DFT results

| formula | symmetry | theory | result |
|---|---|---|---|
| Cu$_{3}$TaSe$_{2}$S$_{2}$ | No. 35 | r2SCAN meta-GGA | bulk modulus 40 GPa |
| CaBe$_{2}$Ge$_{2}$ | No. 129 | r2SCAN meta-GGA | reflectance (λ = 450 nm) 42 %; reflectance (λ = 550 nm) 40 %; reflectance (λ = 633 nm) 39 %; reflectance (λ = 650 nm) 40 % |
| elemental ruthenium | No. 166 | r2SCAN meta-GGA | 400–700 nm absorption cross section per volume of a sphere in water in the small-particle limit 5.1 μm²/μm³; 700–1350 nm absorption cross section per volume of a sphere in water in the small-particle limit 2.4 μm²/μm³ |
| Y3TaO7 | P-1 | r2SCAN meta-GGA | elastic stiffness constant C$_{45}$ 11.8 GPa; elastic stiffness constant C$_{46}$ 0.1 GPa; elastic stiffness constant C$_{56}$ 4.3 GPa |
| KBaPdH$_{3}$ | No. 194 | r2SCAN meta-GGA | m$_{e}$* (∥ ab) 4.9 mₑ; electron effective mass along c 0.27 mₑ |
| KCo$_{2}$CrCl$_{8}$ | No. 148 | r2SCAN+U+rVV10 | volume 23.5 Å3/atom |
| RbBe$_{2}$AlF$_{8}$ | No. 166 | r2SCAN meta-GGA | energy above hull (E$_{hull}$) 23 meV per atom; E$_{coh}$ 5.14 eV/atom; crystallographic density D$_{x}$ 2.75 g/cm^3 |
| KCrSnO$_{4}$ | No. 6 | HSE06 hybrid DFT | maximum absolute site-projected moment within Cr spheres 2.50 Bohr magnetons |